We ran r2SCAN on Fe₅GaSn₂ (Cmmm) (remark: doubtful: it includes the strain energy of another functional's geometry) and found that its E_mix (ref. Fe₅Ga₃ and Fe₅Sn₃, both Cmmm) is 4.426 meV/atom.